Relaxed structures from a DFT study of interstitial H in Al2O3 (C2/m)

They can include metastable forms, forms that only their symmetry keeps from distorting, and reference structures, such as a clean host or a free molecule. Many lattices were held, and may come from another functional. Learned potentials proposed many of the starting structures, and made any amorphous part.

A supercell with the defect (40 Al, 1 H and 60 O atoms, charge -1), relaxed in r2SCAN:
101
Lattice="4.5511 -7.275 5.4425 -4.5511 -7.275 -5.4425 2.7066 0 -10.9108" pbc="T T T"
Al -1.171 -7.277 -14.735
O -0.692 -7.289 -13.047
Al -1.117 -8.706 -11.898
Al -0.995 -5.82 -11.908
O 0.738 -11.645 -11.306
O 0.746 -8.748 -11.265
O 0.782 -5.82 -11.261
O 0.746 -2.892 -11.265
O -1.203 -7.289 -10.517
Al 0.609 -10.17 -9.931
Al 0.601 -7.284 -9.892
Al 0.601 -4.357 -9.892
O 2.45 -13.095 -9.591
O 2.456 -10.184 -9.607
O 2.437 -7.279 -9.574
O 2.437 -4.361 -9.574
O 2.456 -1.456 -9.608
Al 3.38 -11.638 -9.292
Al 3.375 -8.734 -9.296
Al -2.526 -7.272 -9.304
Al 3.362 -5.82 -9.283
Al 3.375 -2.906 -9.296
O 0.336 -11.587 -8.848
O 0.297 -8.736 -8.768
O 0.296 -5.82 -8.766
O 0.297 -2.905 -8.768
O 3.859 -11.626 -7.604
O 3.754 -8.744 -7.587
O -2.126 -7.274 -7.589
O 3.741 -5.82 -7.578
O 3.754 -2.896 -7.587
Al 0.626 -11.804 -7.094
Al 0.698 -8.791 -7.06
Al 0.698 -5.821 -7.06
Al 0.698 -2.851 -7.06
O 1.595 -10.275 -6.786
O 1.612 -7.299 -6.776
O 1.612 -4.342 -6.776
O 1.595 -1.366 -6.787
O 1.813 -13.095 -6.728
Al 3.435 -10.209 -6.455
Al -2.437 -8.73 -6.447
Al 3.455 -7.286 -6.449
Al -2.43 -5.82 -6.45
Al 3.455 -4.354 -6.449
O 5.289 -7.27 -5.863
O -0.634 -11.594 -5.751
O -0.608 -8.731 -5.821
O -0.602 -5.82 -5.82
O -0.608 -2.908 -5.821
O 3.349 -11.627 -5.074
O 3.298 -8.741 -5.104
O -2.587 -7.271 -5.085
O 3.293 -5.821 -5.078
O 3.298 -2.9 -5.104
Al -0.76 -10.197 -4.459
Al 5.16 -8.745 -4.489
Al -0.76 -7.284 -4.463
Al 5.141 -5.82 -4.465
Al -0.76 -4.356 -4.463
O 1.075 -13.094 -4.127
O 1.086 -10.185 -4.12
O 1.075 -7.291 -4.149
O 1.075 -4.349 -4.149
O 1.086 -1.455 -4.12
Al 2.026 -11.642 -3.861
Al 2.025 -8.732 -3.842
Al 1.981 -5.82 -3.846
Al 2.025 -2.908 -3.843
O 4.889 -7.328 -3.404
O -1.094 -11.644 -3.3
O -1.072 -8.74 -3.326
O -1.042 -5.82 -3.321
O -1.073 -2.9 -3.325
O 2.426 -11.64 -2.146
O 2.423 -8.722 -2.135
O 2.202 -5.82 -2.12
O 2.423 -2.918 -2.135
H 4.249 -5.821 -1.922
Al 5.177 -7.112 -1.651
Al -0.663 -11.646 -1.609
Al -0.689 -8.746 -1.615
Al -0.631 -5.82 -1.613
Al -0.689 -2.895 -1.614
O 0.282 -13.095 -1.322
O 0.272 -10.19 -1.333
O 0.243 -7.306 -1.295
O 0.243 -4.334 -1.295
O 0.272 -1.45 -1.333
Al 2.114 -10.185 -1.004
Al 2.092 -7.283 -0.978
Al 2.092 -4.357 -0.978
O 3.918 -7.321 -0.306
O 1.964 -11.644 0.358
O 1.943 -8.743 0.363
O 1.938 -5.82 0.381
O 1.944 -2.897 0.363
Al 3.792 -8.718 0.984
Al 3.775 -5.82 0.991
O 3.457 -7.271 2.143
Al 3.888 -7.269 3.834

A supercell with the defect (40 Al, 1 H and 60 O atoms, charge -1), relaxed in HSE06:
101
Lattice="4.5511 -7.275 5.4425 -4.5511 -7.275 -5.4425 2.7066 0 -10.9108" pbc="T T T"
Al -1.172 -7.277 -14.734
O -0.695 -7.29 -13.046
Al -1.118 -8.707 -11.898
Al -0.995 -5.82 -11.91
O 0.737 -11.646 -11.308
O 0.746 -8.749 -11.267
O 0.781 -5.82 -11.264
O 0.746 -2.891 -11.267
O -1.202 -7.29 -10.514
Al 0.61 -10.17 -9.932
Al 0.601 -7.284 -9.892
Al 0.601 -4.356 -9.892
O 2.453 -13.095 -9.591
O 2.458 -10.184 -9.608
O 2.437 -7.279 -9.575
O 2.437 -4.362 -9.575
O 2.458 -1.456 -9.609
Al 3.379 -11.638 -9.291
Al 3.373 -8.733 -9.296
Al -2.527 -7.272 -9.304
Al 3.36 -5.82 -9.283
Al 3.373 -2.907 -9.295
O 0.342 -11.587 -8.849
O 0.302 -8.736 -8.769
O 0.301 -5.82 -8.767
O 0.302 -2.905 -8.769
O 3.857 -11.625 -7.603
O 3.748 -8.744 -7.586
O -2.13 -7.274 -7.588
O 3.735 -5.82 -7.577
O 3.749 -2.896 -7.586
Al 0.628 -11.804 -7.095
Al 0.7 -8.79 -7.061
Al 0.7 -5.82 -7.061
Al 0.7 -2.851 -7.06
O 1.594 -10.275 -6.786
O 1.611 -7.299 -6.775
O 1.611 -4.342 -6.775
O 1.595 -1.366 -6.786
O 1.812 -13.095 -6.727
Al 3.433 -10.209 -6.456
Al -2.437 -8.73 -6.447
Al 3.454 -7.286 -6.448
Al -2.43 -5.82 -6.45
Al 3.454 -4.354 -6.448
O 5.288 -7.27 -5.866
O -0.635 -11.595 -5.752
O -0.608 -8.731 -5.823
O -0.602 -5.82 -5.823
O -0.608 -2.909 -5.823
O 3.349 -11.626 -5.071
O 3.298 -8.74 -5.102
O -2.586 -7.271 -5.083
O 3.293 -5.82 -5.075
O 3.299 -2.9 -5.102
Al -0.759 -10.198 -4.459
Al 5.161 -8.745 -4.489
Al -0.76 -7.285 -4.463
Al 5.142 -5.82 -4.464
Al -0.76 -4.355 -4.463
O 1.077 -13.095 -4.127
O 1.087 -10.185 -4.121
O 1.075 -7.291 -4.149
O 1.075 -4.349 -4.149
O 1.087 -1.454 -4.121
Al 2.024 -11.642 -3.861
Al 2.023 -8.732 -3.842
Al 1.978 -5.82 -3.845
Al 2.023 -2.907 -3.842
O 4.894 -7.328 -3.406
O -1.09 -11.645 -3.3
O -1.069 -8.741 -3.326
O -1.038 -5.82 -3.322
O -1.069 -2.899 -3.326
O 2.421 -11.64 -2.145
O 2.419 -8.722 -2.134
O 2.201 -5.82 -2.119
O 2.419 -2.918 -2.134
H 4.242 -5.821 -1.925
Al 5.179 -7.112 -1.652
Al -0.661 -11.646 -1.609
Al -0.688 -8.746 -1.615
Al -0.629 -5.82 -1.614
Al -0.688 -2.894 -1.615
O 0.281 -13.095 -1.32
O 0.271 -10.19 -1.332
O 0.242 -7.306 -1.295
O 0.242 -4.334 -1.295
O 0.271 -1.45 -1.332
Al 2.114 -10.184 -1.004
Al 2.092 -7.283 -0.978
Al 2.092 -4.357 -0.978
O 3.917 -7.321 -0.308
O 1.965 -11.644 0.36
O 1.943 -8.743 0.365
O 1.938 -5.82 0.384
O 1.944 -2.897 0.365
Al 3.793 -8.717 0.984
Al 3.776 -5.82 0.991
O 3.461 -7.271 2.143
Al 3.89 -7.269 3.834

A supercell with the defect (40 Al, 1 H and 60 O atoms, charge -1), relaxed in PBEsol:
101
Lattice="4.5511 -7.275 5.4425 -4.5511 -7.275 -5.4425 2.7066 0 -10.9108" pbc="T T T"
Al -1.168 -7.277 -14.732
O -0.67 -7.289 -13.044
Al -1.114 -8.706 -11.897
Al -0.987 -5.82 -11.906
O 0.739 -11.645 -11.296
O 0.747 -8.746 -11.257
O 0.79 -5.82 -11.252
O 0.746 -2.895 -11.257
O -1.203 -7.286 -10.525
Al 0.608 -10.169 -9.933
Al 0.603 -7.284 -9.892
Al 0.603 -4.357 -9.892
O 2.445 -13.095 -9.587
O 2.453 -10.185 -9.604
O 2.436 -7.279 -9.569
O 2.436 -4.361 -9.569
O 2.452 -1.456 -9.606
Al 3.384 -11.639 -9.288
Al 3.381 -8.734 -9.293
Al -2.521 -7.272 -9.303
Al 3.37 -5.82 -9.281
Al 3.381 -2.906 -9.293
O 0.314 -11.585 -8.847
O 0.28 -8.735 -8.77
O 0.28 -5.82 -8.769
O 0.279 -2.906 -8.77
O 3.882 -11.626 -7.6
O 3.774 -8.745 -7.583
O -2.109 -7.274 -7.588
O 3.76 -5.82 -7.573
O 3.774 -2.895 -7.583
Al 0.624 -11.803 -7.094
Al 0.696 -8.792 -7.062
Al 0.695 -5.82 -7.063
Al 0.695 -2.849 -7.061
O 1.6 -10.277 -6.789
O 1.617 -7.299 -6.779
O 1.617 -4.341 -6.779
O 1.6 -1.364 -6.789
O 1.816 -13.095 -6.733
Al 3.437 -10.21 -6.454
Al -2.428 -5.82 -6.45
Al -2.436 -8.729 -6.447
Al 3.458 -7.286 -6.448
Al 3.458 -4.354 -6.448
O 5.29 -7.27 -5.853
O -0.606 -8.73 -5.815
O -0.6 -5.82 -5.814
O -0.607 -2.909 -5.814
O -0.631 -11.593 -5.746
O 3.348 -11.63 -5.082
O 3.297 -8.743 -5.112
O -2.59 -7.269 -5.093
O 3.291 -5.82 -5.086
O 3.297 -2.898 -5.112
Al -0.762 -10.195 -4.458
Al 5.158 -8.747 -4.49
Al -0.762 -7.284 -4.465
Al 5.137 -5.82 -4.462
Al -0.762 -4.356 -4.465
O 1.07 -13.094 -4.125
O 1.082 -10.186 -4.118
O 1.071 -7.293 -4.15
O 1.071 -4.346 -4.15
O 1.082 -1.455 -4.117
Al 2.03 -11.643 -3.86
Al 2.031 -8.733 -3.84
Al 1.981 -5.82 -3.85
Al 2.031 -2.907 -3.84
O 4.868 -7.331 -3.404
O -1.115 -11.644 -3.303
O -1.091 -8.74 -3.329
O -1.056 -5.82 -3.324
O -1.092 -2.901 -3.329
O 2.442 -11.641 -2.144
O 2.442 -8.723 -2.132
O 2.2 -5.82 -2.121
O 2.441 -2.917 -2.132
H 4.22 -5.821 -1.927
Al 5.176 -7.113 -1.65
Al -0.668 -11.647 -1.611
Al -0.696 -8.746 -1.618
Al -0.627 -5.82 -1.615
Al -0.696 -2.894 -1.617
O 0.285 -13.095 -1.324
O 0.274 -10.19 -1.336
O 0.247 -7.311 -1.294
O 0.247 -4.33 -1.294
O 0.275 -1.45 -1.337
Al 2.115 -10.185 -1.004
Al 2.095 -7.284 -0.978
Al 2.095 -4.355 -0.979
O 3.921 -7.322 -0.301
O 1.961 -11.645 0.35
O 1.943 -8.745 0.355
O 1.938 -5.82 0.372
O 1.944 -2.895 0.355
Al 3.79 -8.72 0.985
Al 3.774 -5.82 0.988
O 3.436 -7.271 2.14
Al 3.883 -7.268 3.832

A supercell with the defect (40 Al, 1 H and 60 O atoms, charge -1), relaxed in RPBE:
101
Lattice="4.5511 -7.275 5.4425 -4.5511 -7.275 -5.4425 2.7066 0 -10.9108" pbc="T T T"
Al -1.168 -7.276 -14.731
O -0.654 -7.29 -13.049
Al -1.11 -8.706 -11.902
Al -0.982 -5.82 -11.912
O 0.744 -11.645 -11.294
O 0.752 -8.746 -11.255
O 0.794 -5.82 -11.25
O 0.751 -2.894 -11.255
O -1.207 -7.286 -10.526
Al 0.602 -10.17 -9.927
Al 0.597 -7.284 -9.886
Al 0.597 -4.357 -9.887
O 2.44 -13.095 -9.581
O 2.448 -10.186 -9.598
O 2.433 -7.279 -9.565
O 2.433 -4.361 -9.565
O 2.448 -1.455 -9.599
Al 3.384 -11.639 -9.288
Al 3.381 -8.735 -9.294
Al -2.521 -7.272 -9.304
Al 3.369 -5.82 -9.282
Al 3.38 -2.905 -9.294
O 0.293 -11.584 -8.842
O 0.263 -8.735 -8.764
O 0.263 -5.82 -8.763
O 0.263 -2.906 -8.764
O 3.898 -11.625 -7.606
O 3.789 -8.746 -7.589
O -2.094 -7.274 -7.592
O 3.776 -5.82 -7.58
O 3.789 -2.894 -7.589
Al 0.624 -11.805 -7.093
Al 0.696 -8.792 -7.061
Al 0.695 -5.82 -7.062
Al 0.696 -2.848 -7.06
O 1.602 -10.278 -6.794
O 1.619 -7.3 -6.785
O 1.619 -4.341 -6.784
O 1.603 -1.363 -6.794
O 1.823 -13.095 -6.741
Al 3.441 -10.21 -6.46
Al -2.431 -8.73 -6.452
Al 3.462 -7.286 -6.454
Al -2.424 -5.82 -6.455
Al 3.462 -4.354 -6.454
O 5.295 -7.27 -5.851
O -0.602 -8.73 -5.813
O -0.595 -5.82 -5.812
O -0.602 -2.91 -5.813
O -0.627 -11.592 -5.745
O 3.344 -11.629 -5.083
O 3.291 -8.743 -5.115
O -2.595 -7.269 -5.094
O 3.286 -5.82 -5.09
O 3.292 -2.897 -5.115
Al -0.766 -10.195 -4.454
Al 5.152 -8.746 -4.484
Al -0.767 -7.284 -4.46
Al 5.13 -5.82 -4.457
Al -0.767 -4.356 -4.46
O 1.068 -13.095 -4.122
O 1.08 -10.185 -4.112
O 1.069 -7.294 -4.145
O 1.069 -4.346 -4.145
O 1.08 -1.455 -4.112
Al 2.03 -11.643 -3.861
Al 1.981 -5.82 -3.852
Al 2.031 -8.733 -3.84
Al 2.032 -2.907 -3.84
O 4.847 -7.331 -3.399
O -1.13 -11.644 -3.298
O -1.106 -8.74 -3.324
O -1.07 -5.82 -3.319
O -1.106 -2.9 -3.324
O 2.457 -11.641 -2.15
O 2.458 -8.722 -2.137
O 2.218 -5.82 -2.127
O 2.458 -2.917 -2.137
H 4.237 -5.821 -1.912
Al -0.668 -11.647 -1.611
Al -0.696 -8.746 -1.617
Al 5.175 -7.111 -1.65
Al -0.629 -5.82 -1.615
Al -0.696 -2.894 -1.617
O 0.287 -13.095 -1.329
O 0.277 -10.19 -1.341
O 0.249 -7.31 -1.3
O 0.249 -4.331 -1.3
O 0.277 -1.45 -1.341
Al 2.12 -10.185 -1.009
Al 2.1 -7.284 -0.984
Al 2.1 -4.356 -0.984
O 3.926 -7.324 -0.3
O 1.956 -11.646 0.349
O 1.938 -8.745 0.353
O 1.933 -5.82 0.37
O 1.938 -2.895 0.354
Al 3.785 -8.72 0.99
Al 3.769 -5.82 0.993
O 3.421 -7.271 2.145
Al 3.883 -7.269 3.832
